First-principles data

* UCu2Si2 (space group I4/mmm, tetragonal): DFT-r2SCAN nearest neighbours (Cu–Si) 2.38 Å, nearest neighbours (U–Si) 3.06 Å
* C14H12CuN2O8S2 (space group P-1): r²SCAN+rVV10 nearest neighbours (H–O) 0.97 Å, nearest neighbours (H–C) 1.08 Å, nearest neighbours (C–O) 1.24 Å, nearest neighbours (N–C) 1.37 Å, nearest neighbours (C–C) 1.38 Å, nearest neighbours (O–S) 1.44 Å
* TaFeCoGa (space group F-43m): DFT-r2SCAN nearest neighbours (Co–Ga) 2.57 Å, nearest neighbours (Fe–Ga) 2.57 Å, nearest neighbours (Ta–Fe) 2.57 Å
* Pt3Ge (space group Imma, orthorhombic): DFT-r2SCAN nearest neighbours (Pt–Ge) 2.42 Å